DFT results

formula, space group, method, remark, mixing enthalpy with respect to Im3̄ YW₄Cu₃O₁₂ and Im3̄ YMo₄Cu₃O₁₂ [meV atom⁻¹]
monoclinic YMo₂W₂Cu₃O₁₂, "C2/m, no. 12", DFT (PBEsol), doubtful, -10.42